HSE06 on r2SCAN geometries run on low-density amorphous InGaZnO4 (5.24 g/cm³), O atom (bonded to 2 In, 1 Ga and 1 Zn; 2.61 Å from the defect) at an O vacancy holding one H (charge -1; as H on metal; the missing O was bonded to 2 In and 2 Zn; nearest metals In at 1.7 Å, Zn at 1.8 Å, In at 2.1 Å, Zn at 2.3 Å and Ga at 3.4 Å) (remark: such values missed their lab check; a learned potential made the glass; it may ionize in a larger cell; metals trap two of the electrons, and in HSE06 such forms are almost never as stable as charge +1) finished: nuclear quadrupole coupling constant C_Q of ¹⁷O = -3.29 MHz
r2SCAN ΔSCF on r2SCAN+rVV10 geometries run on NH2- and NH-covered beta-phase Si3N4(0001) (6.0 and 6.0 per nm², respectively), surface N atom (bonded to H and Si, and to Hf of the adsorbate; accepting an H bond from N; 0.1 Å above the adsorbate-free surface's top heavy atom) beside the adsorbed product of the step N-Hf(NH2)(NMe2)2* + NH3 → N-Hf(NH2)2(NMe2)* + HNMe2 (earlier: Hf(NMe2)4 binds at N-H and loses NMe2 as HNMe2, then NH3 replaces the grafted group's NMe2 with NH2, releasing HNMe2), θ = 0.67 nm⁻² (remark: its lab check passed, but had no case like this; the product may have lower forms) finished: nitrogen 1s ionisation energy referred to the adsorbate-free surface's vacuum level after calibration against a single measured line = 400.19 eV, N 1s chemical shift referenced to the substrate's own N 1s line = -0.23 eV, initial-state component of the N 1s binding energy shift with respect to the substrate line = -0.38 eV, final-state contribution to the N 1s core-level shift relative to the substrate peak = 0.15 eV
LDA run on cerium-doped HfO2 in the polar Pca2_1 phase, Ce on 6.25% of cation sites, (001) thin film under -3% biaxial strain, one quasirandom Hf30Ce2O64 supercell (remark: not checked against measurements) finished: mean static relative permittivity at constant strain = 20.7, static relative permittivity εr along the film normal at constant strain = 22.0, mean optical dielectric constant = 5.36, long-axis (a) static dielectric constant, strain-clamped = 18.3, b-axis static k value at fixed strain = 21.9, polar-axis (c) static dielectric constant, strain-clamped = 22.0
transition-state theory on optB88-vdW//r2SCAN+rVV10 (no better than guessing on published processes) run on pair of bare Mo(110) and, as its reference, amorphous HfO2 with 6.7 OH/nm², initial uptake of MoO2Cl2 after the inhibitor butanal (100 Pa; a full layer wherever it stays), precursor partial pressure 10 Pa (remark: r2SCAN+rVV10 missed its lab check on sticking probabilities; first steps on ideal surfaces, not a film's selectivity; one patch of a glass that a learned potential made; the limits are for a further step that takes 1 s or no time; this approach missed its lab check on selectivity; uptake on HfO2 is rough; uptake on Mo(110) is rough) finished: lower bound on the orders of magnitude by which uptake is faster on Mo(110) than on HfO2 at 550 °C = -11.2, upper bound of log_10(r_Mo(110)/r_HfO2), r = uptake rate, at 550 °C = -9.0
r²SCAN run on N at the Σ9 (114)[1-10] symmetric tilt grain boundary in fcc Rh, one solute atom per 1.23 nm² (remark: not checked against measurements; the host has moments that may be an artifact; the fracture surfaces are metastable) finished: ΔE_seg,FS from interstitial bulk Rh, minimum-energy site on either fracture surface, negative if bound = -2.49 eV
r2SCAN with HSE06 band edges run on cubic SrTiO3, Si_Sr, using elemental reference phases for the atomic chemical potentials (remark: the perfect host is probably unstable at 0 K; not checked against measurements) finished: midgap formation energy = 2.14 eV, most stable charge state with the Fermi level at midgap = 2 e
r²SCAN run on diamond cubic Si (Fd-3m), In on Si's site next to interstitial C, charge -1, Cs symmetry, local vibrational mode: the 3rd highest of 3, mostly of atoms other than the defect's C finished: squared amplitude of the normalised mass-weighted eigenvector on a Si atom 1.78 Å from the defect C, larger of 2 such values = 0.34, squared amplitude of the normalised mass-weighted eigenvector on a Si atom 1.78 Å from the defect C, smaller of 2 such values = 0.33, mode KE fraction on one Si (1.76 Å from defect C) = 0.19
r2SCAN with HSE06 band edges run on Ta3N5 (Cmcm), Fe on Ta's site, on the 4c site with 6 N neighbours at a mean 2.08 Å, with chemical potentials relative to the elements of 0 eV for Fe and -1.68 eV for Ta (remark: not checked against measurements) finished: defect formation energy at the valence band maximum (q = +4) = 0.00 eV, defect formation energy at the valence band maximum (q = +3) = 1.82 eV, defect formation energy at the valence band maximum (q = +2) = 2.39 eV, defect formation energy at the valence band maximum (q = 0) = 4.61 eV, defect formation energy at the valence band maximum (q = -1) = 5.25 eV, defect formation energy at the valence band maximum (q = -2) = 6.19 eV
HSE06 on r2SCAN+rVV10 geometries run on tetragonal (P42/nmc) ZrO2, clamped to the polar phase's (111) plane at +2% biaxial strain, in its own lowest orientation (remark: the same calculation in r2SCAN+rVV10 missed its lab check) finished: ΔE relative to the polar Pca2_1 film = 24.1 meV per formula unit
ωB97M-V//ωB97X-D3(BJ) run on the gas-phase dissociation Zn(OH)(Me-amd)⁺ → Zn(OH)⁺ + Me-amd, Me-amd: N,N'-dimethylacetamidinato (remark: not checked against measurements) finished: dissociation energy D_0 = 4.65 eV
HSE06 on r2SCAN geometries run on amorphous indium-gallium oxide (1:1 In:Ga), In atom (bonded to 6 O; 2.74 Å from the defect) at an O vacancy (charge +2; the missing O was bonded to 3 In and 1 Ga; nearest metals Ga at 2.0 Å, In at 2.3 Å, In at 2.5 Å, In at 2.7 Å and In at 3.3 Å) (remark: such values missed their lab check, which had only other elements; a learned potential made the glass; the sign means little, as η is near 1) finished: nuclear quadrupole interaction constant C_Q(¹¹⁵In) = -165 MHz
r2SCAN+rVV10 run on a-Al2O3 with a surface OH coverage of 7.2 per nm², bis(tert-butylimido)bis(dimethylamido)molybdenum adsorbed on a full inhibitor layer of bis(dimethylamino)dimethylsilane (bound by SiMe2(NMe2)2 + H* → SiC4H12N* + C2H7N; 1.8 per nm²), less one molecule per cell,, 1.11 nm² supercell (remark: crowded by its periodic images; it binds more strongly between the inhibitors; one patch of a glass that a learned potential made; the slab has a lower form) finished: shortest N–H distance between the molecule and the surface (N in the molecule, H in the surface) = 1.71 angstrom, height of the precursor Mo atom above the topmost heavy atom of the undisturbed layer = 0.5 angstrom, total Bader charge of the adsorbed molecule = 0.07 e
r2SCAN+rVV10 run on amorphous WO3 with 4.1 OH per nm² (a model of tungsten's native oxide), tricarbonyl(trimethylenemethane)ruthenium adsorbed on a full inhibitor layer of acetic acid (bound by AcOH + OH* → C2H3O2* + H2O; 3.4 per nm²), less one molecule per cell,, 1.46 nm² cell (remark: one patch of a glass that a learned potential made) finished: nearest-neighbor distance from the molecule's H to inhibitor O = 2.36 angstrom, height of the precursor Ru atom above the topmost heavy atom of the undisturbed layer = 1.0 angstrom, total Bader charge of the adsorbed molecule = 0.02 e
PBEsol run on Al at the [0001] Σ13 (31-40) symmetric tilt grain boundary in hcp Ru, A = 0.83 nm² per solute (remark: the same calculation in r2SCAN missed its lab check) finished: solute binding energy at the most stable site relative to a substitutional site in bulk Ru, negative if bound = -0.80 eV
HISS run on F_i in a-In-Ga-Zn-O (In:Ga:Zn = 1:4:1), fluoride site at q = -1, bond lengths F–Zn 2.06 and 2.14 Å, F–In 2.20 Å, EF at the CBM, relative to ½F2 (remark: a learned potential made the glass; not checked against measurements; one site in one model) finished: E_form, charge state -1 = -3.88 eV
PBEsol on r2SCAN+rVV10 geometries run on Ruddlesden-Popper form of Sr3Ti2O7, (001)-oriented film under +0.5% biaxial strain, space group I4/mmm, axes of the ideal Ruddlesden-Popper cell with a ≤ b (remark: not checked against measurements) finished: average a-axis dynamical effective charge of oxygen = -3.05 e, mean Born effective charge Z*bb of O = -3.05 e, mean cc component of the Born effective charge tensor of O = -2.84 e